First-principles data

molybdenum phosphide in P-6m2, Ag atom occupying a Mo lattice site | PBEsol on r2SCAN geometries (remark: not checked against measurements) | heat of solution of silver (references: bulk Ag and bulk Mo): 3.31 eV
theta-Al2O3 in C2/m, N on O's site next to a vacancy of Al, charge -1, spin 1/2, on the Al site with 4 O at a mean 1.77 Å and the O site with 3 Al at a mean 1.79 Å, about C1 symmetry, nucleus: Al with 5 O at 1.79 to 2.06 Å, part of the defect, 4.82 Å from the atom with the most spin | DD-PBE0 on HSE06 geometries (remark: this charge is never the stable one) | ²⁷Al quadrupolar coupling constant: -13.6 MHz | Voronoi spin population of the atom: 0.000 electrons
amorphous phase of In-Ga-Zn-O with 2:1:3 cation stoichiometry, O atom (bonded to 2 In and 1 Ga; 2.83 Å from the defect) at an O vacancy with two H 3.6 and 3.9 Å away (charge +2; as one H on metal and a hydroxyl; the missing O was bonded to 1 In and 3 Zn; the metals nearest to the vacant site are Zn at 1.7 Å, Zn at 2.2 Å, Zn at 2.2 Å, In at 2.5 Å and Zn at 3.0 Å) | LAK on r2SCAN geometries (remark: such values missed their lab check; a learned potential made the glass) | NQCC C_Q for ¹⁷O: 2.66 MHz
O dangling bond on a single Hf with the O exchanged for Cl, near the interface of amorphous HfO2 deposited on monolayer MoS2, z = 2.0 Å into amorphous HfO2, with z = 0 at interface 1 | HSE06+D3(BJ) (remark: one site in one model; shallow levels aren't counted) | charge state stable throughout the bandgap of single-layer MoS2: 0.00 e
amorphous phase of In-Ga-Zn-O with 3:1:1 cation stoichiometry, O atom (neighbours Ga at 2.04 Å (which has 5 O), In at 2.14 Å (5 O), Zn at 2.18 Å (4 O), In at 2.29 Å (6 O); 2.96 Å from the defect) at an O vacancy (charge +2; the missing O was bonded to 4 In; nearest metals In at 2.2 Å, In at 2.6 Å, In at 2.7 Å, In at 3.1 Å and In at 3.6 Å) | r2SCAN (remark: such values missed their lab check; a learned potential made the glass) | NQCC C_Q for ¹⁷O: -2.85 MHz | EFG tensor asymmetry: 0.77
hydroxylated bixbyite In2O3(111) (3.4 bridging OH nm⁻²), reaction O-H* + Sn(OMe)4 → O-Sn(OMe)3* + MeOH (first ligand exchange), A = 1.78 nm² per surface cell | r2SCAN+rVV10 (remark: this method missed its lab check on barriers; a lower path may exist; the saddle may be that of another motion) | Ea from the adsorbed state: 1.26 eV | transition-state energy relative to the separated reactants: -2.35 eV | activation energy of the reverse reaction starting from the adsorbed products: 0.24 eV | max(Ej − Ei) over all states i and later states j of the reaction path, including the desorbed state: 1.83 eV
α-cristobalite SiO2(101) with 4.9 single silanols per nm², etch step (*O)SiCl3 + HCl(g) + H2O(g) → *OH + H2O(g) + SiCl4(g) (HCl breaking the last Si-O back bond, with H2O as the proton's relay; once the site has reacted with 2 HCl), 1.63 nm² cell | r2SCAN+rVV10 | calculated energy gap Eg of the thin slab with its surface states prior to the reaction: 6.62 eV | calculated E_LUMO − E_HOMO of the reacted thin slab (surface states counted, any gas product removed): 6.48 eV
zinc oxide, Cu atom occupying a Zn lattice site neighboring interstitial Li, charge 0, Cs symmetry, local vibrational mode: the highest of 7, mostly of atoms other than the defect's Li | r2SCAN (remark: its lab check passed, but had no case like this) | harmonic frequency: 673 1/cm | vibrational frequency in the harmonic approximation with one nearby O labelled as ¹⁸O rather than ¹⁶O: 655 1/cm
3C-SiC(001)-2×1, otherwise covered with H, reaction C2H2(g) → C2H2* (addition to dangling bonds; one C atom bonds to the bare site) at a bare Si atom, next to an H-covered Si atom, in-plane cell area 1.52 nm² | transition-state theory on ωB97M-V//r2SCAN+rVV10 (remark: r2SCAN+rVV10 missed its lab check on barriers) | lg(r/s⁻¹) per free surface site, gas → TS, 1 Torr, 1100 °C: 3.9 | lg(r/s⁻¹) per free surface site, gas → TS, 1 Torr, 1350 °C: 4.0 | lg(r/s⁻¹) per free surface site, gas → TS, 1 Torr, 1600 °C: 4.1
diamond (carbon), substitutional Ti, M_tot = 1 μ_B at q = +1, M_tot = 0 μ_B at q = 0 | r2SCAN (remark: one charge would lose its carrier to a band; such values missed their lab check) | effective phonon energy ħΩ in charge state +1, along the +1/0 configuration coordinate: 48 meV | E(q = 0, Req of q = +1) − E(q = 0, Req of q = 0): 0.18 eV | Huang–Rhys factor on the q = 0 potential energy surface, starting from the q = +1 structure: 3.0 | effective phonon energy ħΩ in charge state 0, along the +1/0 configuration coordinate: 59 meV
the gas-phase abstraction GeH4 + O → GeH3 + OH | ωB97X-D3(BJ) | standard entropy of activation at 298 K (p° = 1 bar) on the triplet surface with respect to infinitely separated reactants: -84.7 J/(mol K) | ΔZPVE from separated reactants to the transition state on the triplet PES: -4.1 kJ/mol
monoclinic zirconia in P21/c, Cl atom occupying an O lattice site, charge +3, on the O site with 3 Zr at 2.05 to 2.16 Å, atom: O with 1 Cl at 1.80 Å and 3 Zr at 2.21 to 2.39 Å, 1.8 Å from the defect | PBEsol ΔSCF on r2SCAN geometries (remark: such values missed their lab check; metastable, as the same atoms form a lower defect) | O 1s XPS chemical shift vs. the equivalent site in the defect-free crystal: 1.94 eV | ΔEB(O 1s) relative to the perfect-crystal O site average: 1.71 eV
gold in Fm-3m, substitutional Co | r2SCAN | net Bader charge of cobalt: 0.66 e | μ(Co): 2.06 μB | nearest Co–Au separation: 2.86 Å
conversion of adsorbed TiCl2 and adsorbed hydrogen into adsorbed TiCl and adsorbed HCl on Si/Ti-terminated Ti5Si3(0001) | harmonic transition-state theory on optB88-vdW//rev-vdW-DF2 (remark: the same calculation in rev-vdW-DF2 missed its lab check on barriers; the program warned about an electronic state; the path's real top is probably higher; probably too high; only an estimate, as no saddle converged) | log10 of the forward reaction rate per site in s⁻¹ at unit coverages and 200 °C: -24.2 | log10 of the forward reaction rate per site in s⁻¹ at unit coverages and 300 °C: -17.2 | log10 of the forward reaction rate per site in s⁻¹ at unit coverages and 400 °C: -12.3 | log10(k_rev/s⁻¹) at 300 °C, per site at unit coverages: 9.8
pristine W(110), Al atom (bonded to 2 C and Cl, and to 3 W of the surface) of intact adsorbed AlMe2Cl, surface concentration Γ = 0.88 nm⁻² | r2SCAN on r2SCAN+rVV10 geometries (remark: at best metastable, as a reacted form is lower) | ground-state Bader charge of Al: 2.09 e | Bader atomic charge q(Al) in the core-hole final state, hole charge counted: 1.38 e | adsorbate Bader electron gain in the core-hole state (overstates charge transfer): 1.37
ferroelectric orthorhombic hafnium oxide, La atom occupying a Hf lattice site neighboring interstitial H, charge -2, C1 symmetry, local vibrational mode: the 3rd highest of 3 | r2SCAN | harmonic frequency: 1155 1/cm | harmonic wavenumber with deuterium substituted for the hydrogen atom of the defect: 856 1/cm | ω_harm (¹⁶O→¹⁸O, one O at 2.21 Å from defect H): 1153 1/cm